Calculated properties

We ran LAK on r²SCAN geometries on a Ga atom (bonded to 6 O; to 5 O without the defect; 3.60 Å from the defect) at an O vacancy (charge +2; the missing O was bonded to 3 Ga; nearest metals Ga at 1.9 Å, Ga at 1.9 Å, Ga at 2.0 Å, Ga at 3.1 Å and Ga at 3.2 Å) in amorphous Ga2O3 (remark: such values missed their lab check; a learned potential made the glass; the sign means little, as η is near 1) and found that its quadrupole coupling C_Q of ⁷¹Ga is -19.5 MHz.